DFT results

At the r²SCAN+rVV10 level, Bi<sub>2</sub>GeTe<sub>4</sub> in #166 shows a mass per unit volume of 7.28 g/cc, an energy relative to competing phases of 23 meV per atom and a cohesive energy of 2.91 eV/atom. Experimentally, it has a density of 7.54 g/cm³ (hexagonal, experimental density).